T′-lanthanum cuprate in I4/mmm, tetragonal was studied in DFT (PBEsol), where its D<sub>calc</sub> equals 6.865 g/cm3, its mean nearest-neighbour (NN) spacing equals 2.194 Å, its length of lattice vector a equals 3.962 Å, its lattice constant c equals 12.49 Å and its mean distance d<sub>avg</sub> of the 8 nearest atoms from the La site equals 2.533 Å. Experiment gives it a = 3.77, c = 13.25 Å (K2NiF4 type). Experiment gives La2CuO4 (Cmce) a density of 7.03 g/cm³ (single crystal, annealed in N2).
Within DFT (PBE), Cd2TiO4 in Pbam is found to have a D<sub>calc</sub> of 6.473 g/cm3, a mean nearest-neighbour (NN) spacing of 2.070 Å, a length of lattice vector a of 5.500 Å, a b-axis length of 10.19 Å, a lattice constant c of 3.083 Å and a mean distance d<sub>avg</sub> of the 6 nearest atoms from the Ti site of 2.003 Å.
trigonal TiMoN<sub>2</sub> in P-3m1, trigonal was studied in DFT (PBEsol), where its D<sub>calc</sub> equals 7.428 g/cm3, its mean nearest-neighbour (NN) spacing equals 2.127 Å, its length of lattice vector a equals 2.832 Å, its lattice constant c equals 5.528 Å and its mean distance d<sub>avg</sub> of the 6 nearest atoms from the Ti site equals 2.112 Å.
cubic IrSi<sub>2</sub> in Fm-3m, cubic (-1.2% uniaxial strain parallel to [001]) was studied in r2SCAN meta-GGA, where its D<sub>calc</sub> equals 9.009 g/cm3, its mean nearest-neighbour (NN) spacing equals 2.459 Å, its shortest Si–X distance (X in the first shell) equals 2.459 Å, its d<sub>max</sub> from Si to its first coordination shell equals 2.459 Å and its mean lateral strain ε<sub>lat</sub> equals 0.585 %.
skutterudite iridium triantimonide was studied in r2SCAN meta-GGA, where its D<sub>calc</sub> equals 9.127 g/cm3, its mean nearest-neighbour (NN) spacing equals 2.635 Å, its length of lattice vector a equals 9.327 Å and its mean distance d<sub>avg</sub> of the 6 nearest atoms from the Ir site equals 2.635 Å. As measured, it has a density of 9.35 g/cm³ (skutterudite, 298 K, X-ray density) and a = 9.253 Å (skutterudite, 298 K).
AuPb2 in I4/mcm was studied in r2SCAN meta-GGA, where its D<sub>calc</sub> equals 12.89 g/cm3, its mean nearest-neighbour (NN) spacing equals 3.046 Å, its length of lattice vector a equals 7.404 Å, its lattice constant c equals 5.746 Å and its mean distance d<sub>avg</sub> of the 10 nearest atoms from the Au site equals 3.081 Å. When it is measured, a = 7.39, c = 5.61 Å (anyuiite).
rutile iron(II) fluoride in P4<sub>2</sub>/mnm, tetragonal was studied in DFT (PBE), where its D<sub>calc</sub> equals 4.168 g/cm3, its mean nearest-neighbour (NN) spacing equals 1.997 Å, its length of lattice vector a equals 4.725 Å, its lattice constant c equals 3.349 Å and its mean distance d<sub>avg</sub> of the 6 nearest atoms from the Fe site equals 2.097 Å. In the lab, it shows a density of 4.28 g/cm³ (rutile) and a = 4.7, c = 3.3 Å (rutile).
Within DFT (PBEsol), YSc2Al3N6 in P3m1 is found to have a D<sub>calc</sub> of 4.640 g/cm3, a mean nearest-neighbour (NN) spacing of 2.146 Å, a length of lattice vector a of 3.078 Å, a lattice constant c of 15.00 Å and a mean distance d<sub>avg</sub> of the 6 nearest atoms from the Al site of 2.108 Å.
tetragonal Cs<sub>2</sub>Sr<sub>2</sub>Cl<sub>3</sub>I<sub>3</sub> in P-4m2, tetragonal was studied in DFT (PBE), where its D<sub>calc</sub> equals 3.336 g/cm3, its mean nearest-neighbour (NN) spacing equals 3.234 Å, its length of lattice vector a equals 6.129 Å, its lattice constant c equals 12.29 Å and its mean distance d<sub>avg</sub> of the 6 nearest atoms from the Sr site equals 3.080 Å.
Within DFT (PBEsol), CuPt-ordered AlGaAs<sub>2</sub> is found to have a D<sub>calc</sub> of 4.449 g/cm3, a mean nearest-neighbour (NN) spacing of 2.461 Å, a length of lattice vector a of 4.023 Å, a lattice constant c of 19.70 Å and a shortest interatomic distance involving Ga of 2.466 Å.
Within r²SCAN+D3(BJ), trigonal WTaSSe<sub>3</sub> in P3m1, trigonal is found to have a D<sub>calc</sub> of 8.493 g/cm3, a mean nearest-neighbour (NN) spacing of 2.518 Å, a length of lattice vector a of 3.344 Å, a lattice constant c of 12.80 Å and a mean distance d<sub>avg</sub> of the 6 nearest atoms from the Ta site of 2.520 Å.
Within DFT (PBEsol), cubic CuV<sub>2</sub>Se<sub>4</sub> in Fd-3m, cubic is found to have a D<sub>calc</sub> of 5.909 g/cm3, a mean nearest-neighbour (NN) spacing of 2.377 Å, a length of lattice vector a of 10.27 Å and a mean distance d<sub>avg</sub> of the 6 nearest atoms from the V site of 2.510 Å.
Pb2HfSnO6 in P4mm (P4mm order with 33% unlike pairs) was studied in r2SCAN meta-GGA, where its D<sub>calc</sub> equals 9.607 g/cm3 and its mean nearest-neighbour (NN) spacing equals 2.143 Å.
orthorhombic ZrMo<sub>3</sub>N<sub>4</sub> in Cmmm, orthorhombic was studied in DFT (PBE), where its D<sub>calc</sub> equals 8.530 g/cm3, its mean nearest-neighbour (NN) spacing equals 2.162 Å, its length of lattice vector a equals 5.779 Å, its b-axis length equals 8.686 Å, its lattice constant c equals 3.375 Å and its mean distance d<sub>avg</sub> of the 6 nearest atoms from the Mo site equals 2.192 Å.
tetragonal YScAl<sub>2</sub>O<sub>6</sub> in I-42m, tetragonal was studied in DFT (PBEsol), where its D<sub>calc</sub> equals 4.885 g/cm3, its mean nearest-neighbour (NN) spacing equals 1.935 Å, its length of lattice vector a equals 5.142 Å, its lattice constant c equals 7.297 Å and its mean distance d<sub>avg</sub> of the 20 nearest atoms from the Y site equals 2.820 Å.
Within DFT (PBEsol), monoclinic Hg<sub>4</sub>SSe<sub>3</sub> in Cm, monoclinic is found to have a D<sub>calc</sub> of 7.888 g/cm3, a mean nearest-neighbour (NN) spacing of 2.610 Å, a b-axis length of 4.305 Å, a lattice constant c of 7.449 Å, a cell angle beta (conventional cell) of 117.9 degrees and a mean distance d<sub>avg</sub> of the 4 nearest atoms from the Hg site of 2.637 Å.
MnFeCoPt in Amm2 was studied in DFT (PBE), where its D<sub>calc</sub> equals 11.31 g/cm3, its mean nearest-neighbour (NN) spacing equals 2.532 Å, its length of lattice vector a equals 4.215 Å, its b-axis length equals 5.959 Å, its lattice constant c equals 8.525 Å and its mean distance d<sub>avg</sub> of the 14 nearest atoms from the Pt site equals 2.776 Å.
Within DFT (PBEsol), monoclinic Au<sub>2</sub>BiS<sub>3</sub> in P2<sub>1</sub>/c, monoclinic is found to have a D<sub>calc</sub> of 8.351 g/cm3, a mean nearest-neighbour (NN) spacing of 2.361 Å, a length of lattice vector a of 6.903 Å, a b-axis length of 6.778 Å, a lattice constant c of 13.71 Å and a cell angle beta (conventional cell) of 120.0 degrees.
Within DFT (PBEsol), rhombohedral InGa<sub>2</sub>Sb<sub>3</sub> in R3, rhombohedral is found to have a D<sub>calc</sub> of 5.624 g/cm3, a mean nearest-neighbour (NN) spacing of 2.673 Å, a length of lattice vector a of 7.626 Å, a lattice constant c of 21.80 Å and a mean distance d<sub>avg</sub> of the 4 nearest atoms from the Sb site of 2.708 Å.
Within DFT (PBEsol), trigonal BaSnS<sub>3</sub> in P3m1, trigonal is found to have a D<sub>calc</sub> of 4.282 g/cm3, a mean nearest-neighbour (NN) spacing of 2.704 Å, a length of lattice vector a of 4.503 Å, a lattice constant c of 7.779 Å and a mean distance d<sub>avg</sub> of the 7 nearest atoms from the Sn site of 2.873 Å. Measurements on BaSnS3 (monoclinic) find a density of 4.14 g/cm³ (experimental).
orthorhombic YInN<sub>2</sub> in Cmmm, orthorhombic was studied in DFT (PBEsol), where its D<sub>calc</sub> equals 7.142 g/cm3, its mean nearest-neighbour (NN) spacing equals 2.341 Å, its length of lattice vector a equals 6.713 Å, its b-axis length equals 13.34 Å, its lattice constant c equals 4.812 Å and its mean distance d<sub>avg</sub> of the 6 nearest atoms from the Y site equals 2.389 Å.
Within DFT (PBE), anatase-type zirconium dioxide is found to have a D<sub>calc</sub> of 4.674 g/cm3, a mean nearest-neighbour (NN) spacing of 2.084 Å, a length of lattice vector a of 4.032 Å, a lattice constant c of 10.77 Å and a mean distance d<sub>avg</sub> of the 6 nearest atoms from the Zr site of 2.111 Å. In experiments on ZrO2 (phase not stated), the density is 6.1 g/cm³ (ceramic, approximate value).
monoclinic SbGa<sub>3</sub>P<sub>3</sub>As in Cm, monoclinic was studied in DFT (PBE), where its D<sub>calc</sub> equals 4.504 g/cm3, its mean nearest-neighbour (NN) spacing equals 2.430 Å, its length of lattice vector a equals 14.27 Å, its b-axis length equals 3.929 Å, its lattice constant c equals 6.954 Å and its cell angle beta (conventional cell) equals 109.4 degrees.
Within DFT (PBEsol), CoAgAl2 in P3m1 is found to have a D<sub>calc</sub> of 6.344 g/cm3, a mean nearest-neighbour (NN) spacing of 2.581 Å, a length of lattice vector a of 2.806 Å, a lattice constant c of 25.43 Å and a mean distance d<sub>avg</sub> of the 12 nearest atoms from the Ag site of 2.805 Å.